DFT results

[PBE] Mg4Cu3O7 (#166): density of states N(E) averaged over approximately E_F ± 0.4 eV = 0.442 states/eV per atom
[PBE] InAgO (Cmme) (remark: doubtful: it relaxed to a cell whose proportions differ from the given one's by over 8%): density of states N(E) averaged over approximately E_F ± 0.4 eV = 0.129 states/eV per atom
[rVV10] GeGa3SbSe7 (#156): density of states N(E) averaged over approximately E_F ± 0.4 eV = 0.205 states/eV per atom
[r2SCAN] Ta2Nb2V3N7 (#12), under biaxial strain of +2.4% in the (001) plane: density of states N(E) averaged over approximately E_F ± 0.4 eV = 0.549 states/eV per atom, E(ε) − E(0) = 12.77 meV atom⁻¹, mean in-plane stress σ_∥ (positive = tensile) = 8.409 GPa
[PBE] HfTaSi (#62): density of states N(E) averaged over approximately E_F ± 0.4 eV = 0.511 states/eV per atom
[PBE] Fe4SnGe7 (#38), under biaxial strain of +1% in the (100) plane: density of states N(E) averaged over approximately E_F ± 0.4 eV = 0.523 states/eV per atom, near-E_F spin polarization = -24.31 %, maximum local spin moment = 1.326 μB
[MS2] CuGe2Zn3O6 (#99), pressure: 3 GPa (remark: doubtful): density of states N(E) averaged over approximately E_F ± 0.4 eV = 0.144 states/eV per atom
[SCAN] IrNi2GeSi2 (#6): density of states N(E) averaged over approximately E_F ± 0.4 eV = 0.192 states/eV per atom
[PW91] Hf3Pt2Si3 (#63): density of states N(E) averaged over approximately E_F ± 0.4 eV = 0.405 states/eV per atom
[r2SCAN] Pt2SeTe3 (P-1) (remark: doubtful): density of states N(E) averaged over approximately E_F ± 0.4 eV = 0.308 states/eV per atom
[RPBE] diamond-cubic Ge (Fd-3m) (remark: doubtful): density of states N(E) averaged over approximately E_F ± 0.4 eV = 0.031 states/eV per atom
[rSCAN] Ir3AuAlB7 (#6): density of states N(E) averaged over approximately E_F ± 0.4 eV = 0.241 states/eV per atom
[PBEsol] WRu3O8 (#10), under biaxial strain of +3% in the (001) plane (remark: doubtful: the average over energy may be far from the value at the Fermi level itself, and can even change the other way): density of states N(E) averaged over approximately E_F ± 0.4 eV = 0.615 states/eV per atom
[LDA] W3MoTe8 (#6): density of states N(E) averaged over approximately E_F ± 0.4 eV = 0.306 states/eV per atom
[rev-vdW-DF2] NbReS2Te2 (Pmn21), +2.4% biaxial strain in the (001) plane, other dimensions held: density of states N(E) averaged over approximately E_F ± 0.4 eV = 0.453 states/eV per atom, E(ε) − E(0) = 14.56 meV atom⁻¹, mean in-plane stress σ_∥ (positive = tensile) = 4.157 GPa
[WC] chromium diantimonide (CrSb2) (#34): density of states N(E) averaged over approximately E_F ± 0.4 eV = 0.323 states/eV per atom, maximum local spin moment = 2.708 μB; vs measured: CrSb2 (phase not stated): ordered moment 1.94 μB (for Cr, 4 K, neutron diffraction)